Computed values

Al4SeS3Cl4 [P3m1] was studied in PBEsol+D3 (remark: doubtful: it includes the strain energy of another functional's geometry), where its mixing enthalpy with respect to P3m1 AlSCl and P3m1 AlSeCl equals 1.987 meV per atom.